Q: What does SCAN+rVV10 give for Ga₂Cu₂Te₃Se (C2) (remark: doubtful: it includes the strain energy of another functional's geometry)?
A: The E_mix (ref. CuGaSe₂ and CuGaTe₂, both I-42d) is 11.43 meV atom⁻¹.